| crystal | space group | system | measured | functional | remark | theoretical energy gap [eV] |
|---|---|---|---|---|---|---|
| rhombohedral AlNb2V3 | No. 166 | - | - | HISS | - | 0.00 |
| monoclinic BeCd4MgSe2Te4 | No. 5 | uniaxial [010] strain of +1% | - | PBE0 | - | 2.35 |
| monoclinic ordered MgSnP1.5As0.5 | No. 5 | (001) plane strained biaxially by +1.5% | - | HISS | - | 2.26 |
| cubic GeV6W | No. 200 | - | - | PBEsol+DMFT | - | 0.00 |
| monoclinic ordered MgAl1.5In0.5O4 | No. 8 | lattice fixed to that of Mg2Al3GaO8 | - | DD-r2SCANH+SOC | - | 7.32 |
| CdMg3Se4 | Pmm2 | - | - | SG4 | - | 1.87 |
| monoclinic LaNbO6Sr2 | No. 12 | - | - | r2SCAN+D3(BJ) | - | 3.68 |
| tetragonal ordered Na0.5Li0.5InSe2 | No. 82 | - | - | r2SCAN | - | 2.04 |
| cubic CdTe | - | uniaxial [110] strain of +1.5% | unstrained CdTe (β, F-43m): band gap = 1.44 eV (300 K) | r2SCAN+D4 | - | 1.15 |
| tetragonal ordered Lu2TiMg0.5Zn0.5N | No. 139 | lattice fixed to that of Sc4Ti2MgZnN2 | - | r2SCAN | - | 0.00 |
| A15 AuV3 | No. 223 | (110) plane strained biaxially by +1.6% | unstrained AuV3 (A15, Pm-3n): band gap = 0 eV (a metal, no gap) | PBEsol | - | 0.00 |
| trigonal ordered ReS0.5Te1.5 | No. 164 | - | - | optPBE-vdW | - | 0.00 |
| monoclinic Hf2Ir6Sc3Zr | No. 12 | - | - | HSE06 | - | 0.00 |
| BaMg2Ag2 | I4/mmm | - | - | MN15-L | - | 0.00 |
| trigonal ordered AlP0.5As0.5 | No. 156 | lattice fixed to that of Ga2PAs | - | HISS | - | 2.61 |
| rhombohedral Hf2InS | No. 160 | lattice fixed to that of Ti2InS | - | r2SCAN | - | 0.00 |
| tetragonal ordered MgS0.2Te0.8 | No. 119 | - | - | HSE06 | - | 3.03 |
| bixbyite In2O3 | - | +2.4% equibiaxial strain in (001), other strain components zero | unstrained In2O3 (Ia-3): band gap = 2.6 eV | HSE06 | - | 2.29 |
| orthorhombic NbSb2 | No. 71 | - | - | HSE06 | - | 0.00 |
| trigonal CdMg2Te6Zn3 | No. 156 | (0001) plane strained biaxially by +1.6% | - | evGW0@r2SCAN | - | 2.40 |
| tetragonal AuCoSi2Sr2 | No. 115 | - | - | HSE12s | not the ground state | 0.00 |
| tetragonal BaCu2S4Si | No. 121 | - | - | HSE06 | - | 2.48 |
| monoclinic ordered Mg0.4Cd0.6Se | No. 8 | - | - | HSE06 | - | 2.27 |
| tetragonal ordered BeS0.5Se0.5 | No. 122 | uniaxial [100] strain of +1.6% | - | r2SCAN | - | 3.21 |
| rhombohedral ordered Sn0.2Ge0.1Si0.7 | No. 160 | - | - | HSE12s+SOC | - | 0.46 |
| trigonal AlCo2Ge2 | No. 164 | lattice fixed to that of Co2AlSi2 | - | r2SCAN | - | 0.00 |
| K4PtP2S8 | P-1 | - | - | B3LYP | - | 3.54 |
| rhombohedral Pb3S4TeZn2 | No. 160 | - | - | HISS | doubtful: so small a gap may close between the k-points | 0.06 |
| triclinic ordered SrAl3.5Ga0.5S7 | No. 1 | - | - | CAM-B3LYP | - | 6.56 |
| PbSnS2 | R-3m | +1.5% biaxial strain in the (0001) plane, other dimensions held | unstrained PbSnS2 (Pnma): optical gap = 1.05 eV | HSE06 | doubtful | 0.33 |
| tetragonal AlAsS4 | No. 82 | - | - | r2SCAN+D4 | - | 1.93 |
| SrPdH2 | R-3m | - | - | PBEsol | - | 0.74 |